With r²SCAN+rVV10, we obtain for amorphous zinc tungsten gallium oxide (Zn0.65W0.2Ga0.15O1.475) (remark: a learned potential made the glass) a c_v (harmonic, 100 K) of 0.205 J g⁻¹ K⁻¹, a c_v (harmonic, 150 K) of 0.284 J g⁻¹ K⁻¹, a c_v (harmonic, 200 K) of 0.342 J g⁻¹ K⁻¹, a c_v (harmonic, 250 K) of 0.386 J g⁻¹ K⁻¹, a c_v (harmonic, 300 K) of 0.419 J g⁻¹ K⁻¹ and a c_v (harmonic, 400 K) of 0.462 J g⁻¹ K⁻¹.

Calculations on amorphous barium tellurium oxide (Ba0.45Te0.55O1.55) with r²SCAN+rVV10 (remark: a learned potential made the glass) yield a c_v (harmonic, 100 K) of 0.198 J g⁻¹ K⁻¹, a c_v (harmonic, 150 K) of 0.250 J g⁻¹ K⁻¹, a c_v (harmonic, 200 K) of 0.286 J g⁻¹ K⁻¹, a c_v (harmonic, 250 K) of 0.313 J g⁻¹ K⁻¹, a c_v (harmonic, 300 K) of 0.332 J g⁻¹ K⁻¹ and a c_v (harmonic, 400 K) of 0.358 J g⁻¹ K⁻¹.

With r²SCAN+rVV10, we obtain for amorphous tin zinc magnesium oxide (Sn0.57Zn0.27Mg0.16O1.57) (remark: a learned potential made the glass) a c_v (harmonic, 500 K) of 0.503 J g⁻¹ K⁻¹ and a c_v (harmonic, 600 K) of 0.519 J g⁻¹ K⁻¹.

With r²SCAN+rVV10, we obtain for a-Si22.3O55.6Li22.1 (remark: a learned potential made the glass) a c_v (harmonic, 100 K) of 0.333 J g⁻¹ K⁻¹, a c_v (harmonic, 150 K) of 0.540 J g⁻¹ K⁻¹, a c_v (harmonic, 200 K) of 0.711 J g⁻¹ K⁻¹, a c_v (harmonic, 250 K) of 0.848 J g⁻¹ K⁻¹, a c_v (harmonic, 300 K) of 0.958 J g⁻¹ K⁻¹ and a c_v (harmonic, 400 K) of 1.12 J g⁻¹ K⁻¹.

With r2SCAN meta-GGA, we obtain for Fe-Co-Si-B amorphous alloy (22 at.% Co, 19 at.% Si and 11 at.% B, balance Fe) (remark: a learned potential made the glass) a c_v (harmonic, 500 K) of 0.512 J g⁻¹ K⁻¹ and a c_v (harmonic, 600 K) of 0.520 J g⁻¹ K⁻¹.

With r²SCAN+rVV10, we obtain for amorphous tin gallium zinc oxide (Sn0.42Ga0.38Zn0.2O1.61) (remark: a learned potential made the glass) a c_v (harmonic, 100 K) of 0.180 J g⁻¹ K⁻¹, a c_v (harmonic, 150 K) of 0.268 J g⁻¹ K⁻¹, a c_v (harmonic, 200 K) of 0.337 J g⁻¹ K⁻¹, a c_v (harmonic, 250 K) of 0.389 J g⁻¹ K⁻¹, a c_v (harmonic, 300 K) of 0.427 J g⁻¹ K⁻¹ and a c_v (harmonic, 400 K) of 0.476 J g⁻¹ K⁻¹.

Calculations on amorphous tin zinc tungsten oxide (Sn0.52Zn0.32W0.16O1.84) with r²SCAN+rVV10 (remark: a learned potential made the glass) yield a c_v (harmonic, 500 K) of 0.445 J g⁻¹ K⁻¹ and a c_v (harmonic, 600 K) of 0.460 J g⁻¹ K⁻¹.

With r²SCAN+rVV10, we obtain for amorphous zirconium bismuth tungsten oxide (Zr0.5Bi0.25W0.25O2.125) (remark: a learned potential made the glass) a c_v (harmonic, 100 K) of 0.153 J g⁻¹ K⁻¹, a c_v (harmonic, 150 K) of 0.220 J g⁻¹ K⁻¹, a c_v (harmonic, 200 K) of 0.271 J g⁻¹ K⁻¹, a c_v (harmonic, 250 K) of 0.308 J g⁻¹ K⁻¹, a c_v (harmonic, 300 K) of 0.335 J g⁻¹ K⁻¹ and a c_v (harmonic, 400 K) of 0.371 J g⁻¹ K⁻¹.

Calculations on amorphous zirconium titanium niobium tellurium oxide (Zr0.64Ti0.08Nb0.06Te0.22O2.03) with r²SCAN+rVV10 (remark: a learned potential made the glass) yield a c_v (harmonic, 100 K) of 0.181 J g⁻¹ K⁻¹, a c_v (harmonic, 150 K) of 0.278 J g⁻¹ K⁻¹, a c_v (harmonic, 200 K) of 0.352 J g⁻¹ K⁻¹, a c_v (harmonic, 250 K) of 0.407 J g⁻¹ K⁻¹, a c_v (harmonic, 300 K) of 0.447 J g⁻¹ K⁻¹ and a c_v (harmonic, 400 K) of 0.498 J g⁻¹ K⁻¹.

With r²SCAN+rVV10, we obtain for amorphous Si56Mg39Ti5 oxide (remark: a learned potential made the glass) a c_v (harmonic, 500 K) of 0.997 J g⁻¹ K⁻¹ and a c_v (harmonic, 600 K) of 1.05 J g⁻¹ K⁻¹.

With r²SCAN+rVV10, we obtain for amorphous Ti51Al31Zr18 oxide (remark: a learned potential made the glass) a c_v (harmonic, 100 K) of 0.212 J g⁻¹ K⁻¹, a c_v (harmonic, 150 K) of 0.356 J g⁻¹ K⁻¹, a c_v (harmonic, 200 K) of 0.475 J g⁻¹ K⁻¹, a c_v (harmonic, 250 K) of 0.567 J g⁻¹ K⁻¹, a c_v (harmonic, 300 K) of 0.636 J g⁻¹ K⁻¹ and a c_v (harmonic, 400 K) of 0.727 J g⁻¹ K⁻¹.

With r²SCAN+rVV10, we obtain for a-Si-Na-O (cation ratio Si:Na = 84:16) (remark: a learned potential made the glass) a c_v (harmonic, 100 K) of 0.293 J g⁻¹ K⁻¹, a c_v (harmonic, 150 K) of 0.446 J g⁻¹ K⁻¹, a c_v (harmonic, 200 K) of 0.572 J g⁻¹ K⁻¹, a c_v (harmonic, 250 K) of 0.676 J g⁻¹ K⁻¹, a c_v (harmonic, 300 K) of 0.763 J g⁻¹ K⁻¹ and a c_v (harmonic, 400 K) of 0.895 J g⁻¹ K⁻¹.

Calculations on amorphous Zr56P25Ir14Si5 with r2SCAN meta-GGA (remark: a learned potential made the glass) yield a c_v (harmonic, 500 K) of 0.278 J g⁻¹ K⁻¹ and a c_v (harmonic, 600 K) of 0.280 J g⁻¹ K⁻¹.

Calculations on a-Ta-Y-Zr-O (cation ratio Ta:Y:Zr = 80:14:6) with r²SCAN+rVV10 (remark: a learned potential made the glass) yield a c_v (harmonic, 100 K) of 0.134 J g⁻¹ K⁻¹, a c_v (harmonic, 150 K) of 0.196 J g⁻¹ K⁻¹, a c_v (harmonic, 200 K) of 0.244 J g⁻¹ K⁻¹, a c_v (harmonic, 250 K) of 0.281 J g⁻¹ K⁻¹, a c_v (harmonic, 300 K) of 0.308 J g⁻¹ K⁻¹ and a c_v (harmonic, 400 K) of 0.345 J g⁻¹ K⁻¹.

With r2SCAN meta-GGA, we obtain for Fe-Y-Co-Ga amorphous alloy (19 at.% Y, 17 at.% Co and 16 at.% Ga, balance Fe) (remark: a learned potential made the glass) a c_v (harmonic, 100 K) of 0.241 J g⁻¹ K⁻¹, a c_v (harmonic, 150 K) of 0.305 J g⁻¹ K⁻¹, a c_v (harmonic, 200 K) of 0.336 J g⁻¹ K⁻¹, a c_v (harmonic, 250 K) of 0.352 J g⁻¹ K⁻¹, a c_v (harmonic, 300 K) of 0.361 J g⁻¹ K⁻¹ and a c_v (harmonic, 400 K) of 0.371 J g⁻¹ K⁻¹.

Calculations on a-Se-S-Si-Te (28 at.% S, 18 at.% Si and 15 at.% Te, balance Se) with r²SCAN+rVV10 (remark: a learned potential made the glass) yield a c_v (harmonic, 500 K) of 0.373 J g⁻¹ K⁻¹ and a c_v (harmonic, 600 K) of 0.378 J g⁻¹ K⁻¹.